Calculated properties

NaPt2S3 (space group R-3m) / vdW-DF2 / E_form -0.78 eV per atom
CsGaCl3 (space group P-1) / DFT (LDA) (remark: doubtful: it includes the strain energy of another functional's geometry) / E_form -1.66 eV per atom